DFT results

[HISS] V_As+N near the interface of Al2O3 and Ga-terminated GaAs(001), distance into GaAs from interface 1: 1.7 Å (upper cation-terminated (001) face of GaAs, Al2O3 overlayer) (remark: one site in one model; the defect moves or rebonds away from this site; includes a wider rearrangement of the stack; a lower state of another sort isn't counted; not checked against measurements): reaction energy ΔE of passivation by atom exchange with N2 molecules, for a Fermi level in the middle of the GaAs band gap (ΔE < 0 if exothermic) = -0.74 eV, passivation energy ΔE_pass with NH3 as precursor and 3/2 H2 as by-product (negative = exothermic), EF at midgap of GaAs = 0.49 eV